The reaction HCl(g) → HCl(surface, split or whole) on OH-bearing a-SiO2 + 2.8 HCl(ads)/nm² in a rearranged geometry (in-plane supercell area: 1.45 nm2) was studied in (RPA+rSE)@PBEsol//r²SCAN+rVV10 (remark: not checked against measurements; a rebuilt layer, which a real surface needn't reach; one patch of a glass that a learned potential made), where its mean reaction energy (from zero up to this coverage) equals -0.45 eV.
Within rev-vdW-DF2//r²SCAN+rVV10, the reaction HCl(g) → Cl(surface) + 1/2 H2(g) on Si(111) with a full top-site Cl termination (one Cl per top Si atom) after adsorbing 1.7 Cl per nm² (in-plane supercell area: 1.15 nm2) (remark: r2SCAN+rVV10 missed its lab check on metals; a rebuilt layer, which a real surface needn't reach) is found to have a mean reaction energy (from zero up to this coverage) of 0.45 eV.
Within rev-vdW-DF2//r²SCAN+rVV10, the reaction HCl(g) → Cl(surface) + 1/2 H2(g) on initially bare Cu(110), after adsorbing 16.7 Cl per nm² (0.72 nm² cell) (remark: r2SCAN+rVV10 missed its lab check; a rebuilt layer, which a real surface needn't reach) is found to have a mean reaction energy (from zero up to this coverage) of -0.63 eV.
Within (RPA+rSE)@PBEsol//r²SCAN+rVV10, the reaction Cl(surface) + HF(g) → F(surface) + HCl(g) on Si0.5Ge0.5(100)-(2×1), initially with one Cl on each dimer atom, in which 6.5 Cl per nm² have been swapped for F (in-plane supercell area: 1.23 nm2) (remark: r2SCAN+rVV10 missed its lab check on metals; a rebuilt layer, which a real surface needn't reach; one random arrangement of the alloy) is found to have a mean reaction energy (from zero up to this coverage) of -0.14 eV.
Within RPBE//r²SCAN+rVV10, the reaction 1/2 H2(g) → H(surface) on Al(111) surface carrying 21.8 adsorbed hydrogen atoms per nm², with no termination before adsorption (in-plane supercell area: 0.83 nm2) (remark: r2SCAN+rVV10 missed its lab check; a rebuilt layer, which a real surface needn't reach) is found to have a mean reaction energy (from zero up to this coverage) of 0.19 eV and a mean reaction energy (from 14.5 per nm² up to this coverage) of 0.17 eV.
Within rev-vdW-DF2//r²SCAN+rVV10, the reaction S(g) → S(surface) on initially bare NiAl(110), after adsorbing 4.3 S per nm² (0.92 nm² cell) (remark: r2SCAN+rVV10 missed its lab check) is found to have a mean reaction energy (from zero up to this coverage) of -4.87 eV.
The reaction 1/2 Cl2(g) → Cl(surface) on initially bare β-Si3N4(10-10) surface at an adsorbed Cl coverage of 9.1 nm⁻² (in-plane supercell area: 1.32 nm2) was studied in RPBE//r²SCAN+rVV10 (remark: not checked against measurements; a rebuilt layer, which a real surface needn't reach), where its mean reaction energy (from zero up to this coverage) equals -1.15 eV and its mean reaction energy (from 6.0 per nm² up to this coverage) equals 0.21 eV.
The reaction HF(g) → HF(surface, split or whole) on hydroxylated monoclinic HfO2(-111), with 2.3 terminal OH and 2.3 bridging OH per nm², after adsorbing 0.8 HF per nm² (1.31 nm² cell) was studied in rev-vdW-DF2//r²SCAN+rVV10 (remark: not checked against measurements), where its mean reaction energy (from zero up to this coverage) equals -1.82 eV.
The reaction 1/2 F2(g) → F(surface) on initially clean AlN(10-10) after adsorption of 2.2 F atoms per nm² (in-plane supercell area: 0.93 nm2) was studied in rev-vdW-DF2//r²SCAN+rVV10 (remark: not checked against measurements), where its mean reaction energy (from zero up to this coverage) equals -3.70 eV.
Within r²SCAN+rVV10, the reaction 1/2 Cl2(g) → Cl(surface) on Mo(100) surface carrying 20.2 adsorbed chlorine atoms per nm², with no termination before adsorption (in-plane supercell area: 0.79 nm2) (remark: this method missed its lab check; a rebuilt layer, which a real surface needn't reach; r2SCAN+rVV10's magnetism here may be an artefact) is found to have a mean reaction energy (from zero up to this coverage) of -2.01 eV and a mean reaction energy (from 15.2 per nm² up to this coverage) of -0.89 eV.
Within rev-vdW-DF2//r²SCAN+rVV10, the reaction O(surface) + Cl2(g) → 2 Cl(surface) + 1/2 O2(g) on initially bare amorphous Al2O3 surface after substitution of 2 Cl for each of 5.4 O atoms per nm² (in-plane supercell area: 1.11 nm2) (remark: not checked against measurements; a rebuilt layer, which a real surface needn't reach; one patch of a glass that a learned potential made) is found to have a mean reaction energy (from zero up to this coverage) of -0.08 eV.
The reaction N(surface) + O2(g) → 2 O(surface) + 1/2 N2(g) on TiN(100), bare before modification, with each of 1.4 N per nm² replaced by 2 O (in-plane supercell area: 0.71 nm2) was studied in RPBE//r²SCAN+rVV10 (remark: not checked against measurements; a rebuilt layer, which a real surface needn't reach), where its mean reaction energy (from zero up to this coverage) equals -5.16 eV.
The reaction 1/2 Cl2(g) → Cl(surface) on Ag(111) surface carrying 3.5 adsorbed chlorine atoms per nm², with no termination before adsorption (in-plane supercell area: 0.86 nm2) was studied in rev-vdW-DF2//r²SCAN+rVV10 (remark: r2SCAN+rVV10 missed its lab check), where its mean reaction energy (from zero up to this coverage) equals -1.67 eV and its mean reaction energy (from 1.2 per nm² up to this coverage) equals -1.68 eV.
The reaction O(surface) + H2S(g) → S(surface) + H2O(g) on initially bare bixbyite In2O3(111), after replacing 5.1 O per nm² by S (1.78 nm² cell) was studied in r²SCAN+rVV10 (remark: not checked against measurements), where its mean reaction energy (from zero up to this coverage) equals -1.01 eV and its mean reaction energy (from 3.4 per nm² up to this coverage) equals -0.65 eV.
The reaction 1/2 Br2(g) → Br(surface) on (010) surface of NiSi (indexed in Pnma with b as the shortest axis), initially clean, following adsorption of 3.5 bromine atoms per nm² (in-plane supercell area: 1.13 nm2) was studied in rev-vdW-DF2//r²SCAN+rVV10 (remark: not checked against measurements; a rebuilt layer, which a real surface needn't reach; the starting surface has a lower form), where its mean reaction energy (from zero up to this coverage) equals -1.86 eV and its mean reaction energy (from 0.9 per nm² up to this coverage) equals -1.82 eV.
Within r²SCAN+rVV10, the reaction HCl(g) → HCl(surface, split or whole) on initially bare rutile TiO2(110), after adsorbing 1.7 HCl per nm² (1.15 nm² cell) (remark: not checked against measurements; sensitive to the slab's thickness) is found to have a mean reaction energy (from zero up to this coverage) of -1.49 eV and a mean reaction energy (from 0.9 per nm² up to this coverage) of -1.44 eV.
The reaction HF(g) → HF(surface, split or whole) on reconstructed, initially bare β-Ga2O3(010) surface with 10.2 HF/nm² adsorbed (in-plane supercell area: 1.37 nm2) was studied in RPBE//r²SCAN+rVV10 (remark: not checked against measurements; a rebuilt layer, which a real surface needn't reach), where its mean reaction energy (from zero up to this coverage) equals -1.01 eV and its mean reaction energy (from 7.3 per nm² up to this coverage) equals -0.87 eV.
The reaction Br(g) → Br(surface) on Au(100) surface carrying 11.9 adsorbed bromine atoms per nm², with no termination before adsorption (in-plane supercell area: 1.34 nm2) was studied in r²SCAN+rVV10 (remark: this method missed its lab check; a rebuilt layer, which a real surface needn't reach), where its mean reaction energy (from zero up to this coverage) equals -2.08 eV.
The reaction HF(g) → F(surface) + 1/2 H2(g) on initially bare Ru(0001), after adsorbing 5.3 F per nm² (0.76 nm² cell) was studied in r²SCAN+rVV10 (remark: this method missed its lab check), where its mean reaction energy (from zero up to this coverage) equals -0.52 eV.
The reaction O(surface) + 2 HF(g) → 2 F(surface) + H2O(g) on rearranged fluorinated monoclinic ZrO2(-111) with surface F, after 2-for-1 replacement of oxygen by fluorine (0.8 O replaced per nm²) (in-plane supercell area: 1.33 nm2) was studied in rev-vdW-DF2//r²SCAN+rVV10 (remark: not checked against measurements; a rebuilt layer, which a real surface needn't reach), where its mean reaction energy (from zero up to this coverage) equals -0.95 eV.
Within r²SCAN+rVV10, the reaction N(g) → N(surface) on originally adsorbate-free Ge(100) with buckled dimer rows in p(2×2) order, with 3.1 N nm⁻² added by adsorption (in-plane supercell area: 1.28 nm2) (remark: this method missed its lab check on metals; a rebuilt layer, which a real surface needn't reach) is found to have a mean reaction energy (from zero up to this coverage) of -4.68 eV.
Within RPBE//r²SCAN+rVV10, the reaction H(g) → H(surface) on W(110) surface carrying 3.5 adsorbed hydrogen atoms per nm², with no termination before adsorption (in-plane supercell area: 0.85 nm2) (remark: r2SCAN+rVV10 missed its lab check) is found to have a mean reaction energy (from zero up to this coverage) of -2.91 eV.